SnAs2O7 in R-3 by HSE -> theoretical bandgap energy 4.75 eV
Ca2AsCl in R-3m by HSE -> theoretical bandgap energy 2.05 eV
thallium lanthanum telluride (TlLaTe4) in P4/nbm, face: (0 0 1) by r2SCAN+rVV10 -> contribution of {001} to the surface area of the equilibrium crystal shape (ECS) 36 %
intermetallic Pd4In in I4/m by r²SCAN -> mass density 11.40 g cm⁻³, decomposition energy (negative if stable) -7 meV per atom, cohesion energy 4.17 eV per atom, DOS at the Fermi level 0.40 per eV per atom
titanium on (110)-oriented GaP capped with 3 atomic layers of silicon by our DFT code (r2SCAN) -> energy barrier for electrons 1.36 eV
Chevrel-phase LaMo6Se8 by r²SCAN -> formation energy -0.89 eV per atom
intermetallic Ti2CoGa8 in P4/mmm by r²SCAN -> atomic volume 15.1 Å³/atom
⅔ H + ⅓ SH on Si(111) by GGA-PBEsol -> grafting energy (ΔE_graft) -0.146 eV per site
Ge in Si(001) at −3.9% strain under Cl at Δμ = −0.22 eV by VASP (PBE) -> surface free energy 0.589 J/m², surface-clearing potential -0.785 eV, margin to a phase boundary 0.57 eV, segregation energy E_seg -0.0415 eV
Ba–O in 20 nm of Ga17In19N36 by VASP (HSE06 on PBE+U geometries) -> defect level above the VBM 0.6745 eV, classical barrier for electron capture 0.0922 eV
HgSeSO7 in P2_1/c, (010) face by r2SCAN+rVV10 -> ionization potential (semilocal DFT) 8.84 eV, electron affinity (semilocal DFT) 6.20 eV
copper gold scandium oxide (CuAuSc2O4) in R-3m by HSE -> atomic volume 13.3 Å³/atom
Ba2BiAlO6 in Fm-3m by r2SCAN+rVV10 -> magnetic moment 0.00 μ_B/atom
intermetallic Ac2Th5Ni12 in P6/mmm by r2SCAN+rVV10 -> atomic volume 20.1 Å³/atom
intermetallic La6Cu16Al7 in Fm-3m by a learned potential, on a structure that the potential relaxed and DFT didn't -> volume of the MLFF-optimized structure without DFT optimization 17.48 Å³/atom, MLFF formation energy E_form of the MLFF-optimised structure without DFT re-optimisation -0.276 eV per atom, ML-potential decomposition energy (negative if stable, structure relaxed by the potential and not by DFT) 57 meV per atom
GaSb, doped with 10^18.4 cm⁻³ Be, grown at 450 °C with anion share 0.55 by our DFT code (r2SCAN) (remark: an upper limit) -> log₁₀ of the concentration of compensating charges in cm⁻³ 12